Crystal	Case	Theory	Remark	Result
densified amorphous SiO2	reaction Si-O + H2 → Si-H + H-O of one molecule with one Si-O bond, at one 1.61 Å bond picked as typical, with the attacked Si bonded to 4 O, and the leaving O to 2 Si at an angle of 142° to the bond	transition-state theory on r2SCAN+rVV10	not checked against measurements; the glass is a bond-switching model; may be several orders of magnitude too high; no tunnelling or back reaction	lg k at 25 °C (rate constant k in s⁻¹, reactant molecule already beside the bond) -36.0; log10 per-bond rate (s⁻¹, equilibrated with 1 bar of gas, 25 °C) -42.0
S out-diffusion at Si-terminated IrSi(011)	b shortest, c longest axis, 1.3 S atoms/nm², from the most stable site 2.15–4.3 Å below the surface to the most stable one up to 2.15 Å below	rev-vdW-DF2 + harmonic transition-state theory	not checked against measurements; a whole plane shifted sideways, so it may depend on the slab's size	common logarithm of the first-order rate constant (s⁻¹) at 200 °C -0.6; common logarithm of the first-order rate constant (s⁻¹) at 300 °C 1.8; common logarithm of the first-order rate constant (s⁻¹) at 400 °C 3.6
inward diffusion of O at the Si-terminated (021) face of the C49 phase of TiSi2	axes a < c < b, 1.2 O atoms/nm², from its most stable site on the surface to that up to 2.37 Å deep	BEEF-vdW + harmonic transition-state theory on rescaled rev-vdW-DF2 geometries and vibrations	not checked against measurements; the real surface would probably be partly covered by its own adatoms; the saddle leads to a state with a displaced host atom	common logarithm of the first-order rate constant (s⁻¹) at 200 °C -16.2; common logarithm of the first-order rate constant (s⁻¹) at 300 °C -11.1; common logarithm of the first-order rate constant (s⁻¹) at 400 °C -7.5
Cl diffusion into the Si/Ti-terminated Ti5Si3(0001) surface	chlorine at 2.1 atoms per nm², moving from its lowest energy minimum at depths up to 2.15 Å to its lowest at depths of 2.15 to 4.3 Å	RPBE + harmonic transition-state theory on rescaled rev-vdW-DF2 geometries and vibrations	not checked against measurements; run without spin, though it may be magnetic	common logarithm of the first-order rate constant (s⁻¹) at 200 °C -17.2; common logarithm of the first-order rate constant (s⁻¹) at 300 °C -12.0; common logarithm of the first-order rate constant (s⁻¹) at 400 °C -8.3
carbon-doped oxide (SiCOH) with one CH3 per Si (amorphous Si22C22O33H66 model)	reaction Si-CH3 + CH3OH → Si-OCH3 + CH4 of one molecule with one Si-CH3 bond, a single typical 1.86 Å bond between the attacked Si (bound to 2 O, 2 C) and the leaving C (bound to 3 H, 1 Si, angles to the bond 110°, 111°, 112°)	transition-state theory on r2SCAN+rVV10	not checked against measurements; the glass is a bond-switching model; may be several orders of magnitude too high; no tunnelling or back reaction	lg k at 25 °C (rate constant k in s⁻¹, reactant molecule already beside the bond) -23.4; log10 per-bond rate (s⁻¹, equilibrated with 1 bar of gas, 25 °C) -27.8
amorphous-phase Al2SiO5	reaction Si-O + HCl → Si-Cl + H-O of one molecule with one Si-O bond, for one representative 1.61 Å Si–O bond, attacked Si coordinated by 4 O, leaving O by 2 Si, Si–O–Si angle 144°	transition-state theory on r2SCAN+rVV10	not checked against measurements; a learned potential made the glass; other bonds change too; the search is unsure in glasses with a metal; includes the molecule's move from another atom, where it may react more easily; rough, as the saddle's unstable mode wasn't resolved; no tunnelling or back reaction	lg k at 400 °C (rate constant k in s⁻¹, reactant molecule already beside the bond) -8.5; lg k at 900 °C (rate constant k in s⁻¹, reactant molecule already beside the bond) 0.6
borophosphosilicate glass (Si28B6P4O75, B:P:Si = 3:2:14)	reaction Si-O + H2S → Si-SH + H-O of one molecule with one Si-O bond, for one representative 1.62 Å Si–O bond, attacked Si coordinated by 4 O, leaving O by 2 Si, Si–O–Si angle 143°	transition-state theory on r2SCAN+rVV10	not checked against measurements; the glass is a bond-switching model; may be several orders of magnitude too high; rough, as the saddle's unstable mode wasn't resolved; no tunnelling or back reaction	lg k at 25 °C (rate constant k in s⁻¹, reactant molecule already beside the bond) -17.7; log10 per-bond rate (s⁻¹, equilibrated with 1 bar of gas, 25 °C) -32.9
amorphous-phase La2Si2O7	reaction La-O + CH3OH → La-OCH3 + H-O of one molecule with one La-O bond, attack at La in 8-fold O coordination, breaking a typical 2.64 Å bond to O, which has 1 Si and 3 La nearest neighbors and bond angles of 94°, 98° and 113° with that bond	transition-state theory on r2SCAN+rVV10	not checked against measurements; a learned potential made the glass; other bonds change too; the search is unsure in glasses with a metal; no tunnelling or back reaction	lg k at 400 °C (rate constant k in s⁻¹, reactant molecule already beside the bond) 4.9; log10 per-bond rate (s⁻¹, equilibrated with 1 bar of gas, 400 °C) -11.1; lg k at 900 °C (rate constant k in s⁻¹, reactant molecule already beside the bond) 8.6; log10 per-bond rate (s⁻¹, equilibrated with 1 bar of gas, 900 °C) -4.8